Computed values

CuAuNiGa (space group #216); PBEsol; density of states within about 0.2 eV of the Fermi energy 0.458 states/eV per atom; Fermi velocity averaged over the Fermi surface 7.642 10⁵ m/s
CaTiO3 (space group #99), on the lattice of PbTiO3; PBEsol; average nearest-neighbor distance ⟨dNN⟩ 1.971 Å; mean distance between the calcium site and the 8 closest atoms 2.597 Å
BiPS4 (space group #63); r2SCAN; calculated density 3.878 g cm⁻³; average nearest-neighbor distance ⟨dNN⟩ 2.139 Å; cell length a 8.690 Å; b 7.603 Å; lattice constant c 9.546 Å; S-site bond distance averaged over the first neighbor shell 2.047 Å [experiment: BiPS4 (Ibca): density 4.18 g/cm³ (single crystal, directly measured density)]
GaAl2BN4 (space group #6); HSE06@PBE; calculated VBM–CBM gap 5.06 eV